Crystal, Space group, Method, Remark, Electron effective mass m* [mₑ]
tetragonal LaSc2O4I, P4/mmm, SCAN, doubtful: the cell isn't fully relaxed, 0.76
tetragonal ordered LiMg0.5Zn0.5As, P-4m2, r²SCAN, doubtful, 0.18
rhombohedral ordered Cd0.2Zn0.8S0.8Te0.2, R3m, HSE, -, 0.18
Rb2Na2Mg3ZnAs4, Fmm2, rev-vdW-DF2, -, 0.08
orthorhombic magnesium tantalate (MgTa2O6), Amm2, r2SCAN+D3(BJ), doubtful, 1.52
Si2STe3, Cm, rVV10, doubtful: the gap is so narrow that the bands may be inverted, 0.46
hexagonal NaAlNH, P63mc, r²SCAN, -, 0.34
rhombohedral Cs3Rb2AgSb2, R-3m, GGA-PBEsol, -, 0.18
monoclinic strontium gallate (SrGa2O4), P21, GGA-PBEsol, -, 0.35
triclinic ordered LiIn0.5Al0.5SSe, P1, HISS, -, 0.32
tetragonal ordered In0.2Al0.8Sb, I-4m2, GGA-PBEsol, doubtful, 0.13
rhombohedral Y3InS6, R3, LDA, -, 0.81
tetragonal ordered Mg0.8Zn0.2Se, I4/m, HSE, -, 0.30
CaNbSbO6, Cm, MS1, doubtful, 0.73
cubic LaAlCl6, Fm-3m, AM05, doubtful, 1.32
Cd5SeTe4, I-4m2, r²SCAN, -, 0.09